Calculated properties

At the r²SCAN+rVV10 with HSE06 band edges level, Bi on the Te site in Bi2WO4(TeO3)2 [C2/c, #15] (under the most favorable growth conditions for the defect) shows an E_form at the VBM (q = +2) of 1.45 eV.